Calculated properties

* Si4C3Ge (space group Pmm2, orthorhombic), +1% isotropic strain within the (001) plane: DFT-HSE06 (remark: without LO-TO splitting) highest zone-center phonon frequency 790 cm-1
* K2CdZrO4 (space group I-4), on the lattice of K2CdTiO4: DFT-PBEsol (remark: without LO-TO splitting) highest zone-center phonon frequency 727 cm-1
* SrAg2Te2 (space group I4/mmm, tetragonal): DFT-PBEsol (remark: without LO-TO splitting) highest zone-center phonon frequency 133 cm-1
* SrGeS2 (space group R-3m, rhombohedral): DFT (LDA) (remark: without LO-TO splitting) highest zone-center phonon frequency 258 cm-1
* TaMn4Rh (space group F-43m, cubic): DFT-HSE06 (remark: without LO-TO splitting) highest zone-center phonon frequency 200 cm-1
* MgZn4Se3Te2 (space group R3m, rhombohedral), +2% isotropic strain within the (0001) plane: DFT-HSE06 (remark: without LO-TO splitting) highest zone-center phonon frequency 302 cm-1
* Ga7AlN5As3 (space group P3m1, trigonal), -4.5% isotropic strain within the (0001) plane: DFT-PBEsol (remark: without LO-TO splitting) highest zone-center phonon frequency 624 cm-1
* Rh3PtAl4 (space group Pmmm, orthorhombic), under 6 GPa: DFT-HSE06 (remark: without LO-TO splitting) highest zone-center phonon frequency 353 cm-1
* TiCuAl5 (space group P4/mmm, tetragonal): EAM (force field) (remark: doubtful: it relaxed to a cell whose proportions differ from the given one's by over 8%; without LO-TO splitting) highest zone-center phonon frequency 292 cm-1
* WTaC2 (space group Pmm2): DFT-r2SCAN (remark: without LO-TO splitting) highest zone-center phonon frequency 648 cm-1
* Ca2LaNbO6 (space group R3, rhombohedral), under 4 GPa: DFT-PBEsol (remark: without LO-TO splitting) highest zone-center phonon frequency 730 cm-1
* fluorite-type PtSn2: PET-OMAD-S (machine-learned potential) (remark: without LO-TO splitting) highest zone-center phonon frequency 142 cm-1
* BaCoSiO6 (space group P312), on the lattice of BaIrSiO6: DFT-r2SCAN (remark: without LO-TO splitting) highest zone-center phonon frequency 695 cm-1
* Ba2GaNbO6 (space group Fm-3m, cubic): r2SCAN+D3(BJ) (remark: without LO-TO splitting) highest zone-center phonon frequency 779 cm-1
* BaLa2Ru (space group R3m, rhombohedral): DFT-r2SCAN (remark: without LO-TO splitting) highest zone-center phonon frequency 133 cm-1
* Cd3Te2Cl2 (space group I213, cubic), same cell size and shape as Hg3Te2Cl2: DFT-PBEsol (remark: without LO-TO splitting) highest zone-center phonon frequency 193 cm-1